First-principles data

| Compound | Space group | Case | Method | Result | experiment |
|---|---|---|---|---|---|
| In3Te2 | P-3m1 | - | r2SCAN meta-GGA | density 6.08 g/cc; E_compound − E_competing phases 143 meV per atom; cohesive energy 2.59 eV atom⁻¹; D(EF) 0.46 per eV per atom | - |
| Ca2 P3 Pd2 Pt2 | #119 | - | r2SCAN meta-GGA | density 8.02 g/cc; E_compound − E_competing phases -13 meV per atom; cohesive energy 4.83 eV atom⁻¹; D(EF) 0.34 per eV per atom | - |
| P2 Ru3 | #147 | - | r2SCAN meta-GGA | density 8.78 g/cc; cohesive energy 5.69 eV atom⁻¹; D(EF) 0.446 per eV per atom | - |
| P1 Rh48 W23 | #6 | NM calculation | r2SCAN meta-GGA | density 14.89 g/cc; cohesive energy 6.47 eV atom⁻¹; D(EF) 0.423 per eV per atom | - |
| Ba1 F6 Si1 | #166 | - | r2SCAN meta-GGA | density 4.44 g/cc; E_compound − E_competing phases -159 meV per atom; cohesive energy 5.34 eV atom⁻¹ | density 4.29 g/cm³ (294 K) |
| spinel NiRh2S4 | - | - | r2SCAN meta-GGA | density 5.75 g/cc; E_compound − E_competing phases -3 meV per atom; cohesive energy 4.50 eV atom⁻¹; D(EF) 0.50 per eV per atom | - |
| O8 Ti3 Zn2 | #186 | - | r2SCAN meta-GGA | density 4.72 g/cc; E_compound − E_competing phases 42 meV per atom; cohesive energy 5.84 eV atom⁻¹ | ZnTi1.5O4 (alloy, spinel, Fd-3m): density 4.52 g/cm³ (X-ray density) |
| O8 Ta3 V1 | #8 | - | r2SCAN meta-GGA | density 7.64 g/cc; E_compound − E_competing phases 92 meV per atom; cohesive energy 7.13 eV atom⁻¹; D(EF) 0.07 per eV per atom | - |
| O9 Sc4 Sr3 | #146 | - | r2SCAN meta-GGA | density 4.45 g/cc; E_compound − E_competing phases 39 meV per atom; cohesive energy 6.45 eV atom⁻¹ | - |
| YHfZr2N4 | R3m | - | r2SCAN meta-GGA | density 8.43 g/cc; E_compound − E_competing phases 25 meV per atom; cohesive energy 7.07 eV atom⁻¹; D(EF) 0.29 per eV per atom | - |
| Co2 O6 Sr3 | #15 | - | r²SCAN+U | density 5.69 g/cc; E_compound − E_competing phases -8 meV per atom | - |
| Na2 Se3 Sn1 | #14 | - | r2SCAN meta-GGA | density 3.93 g/cc; E_compound − E_competing phases 13 meV per atom; cohesive energy 3.10 eV atom⁻¹ | Na2 Se3 Sn1 (orthorhombic): density 3.86 g/cm³ (single crystal, calculated from X-ray cell) |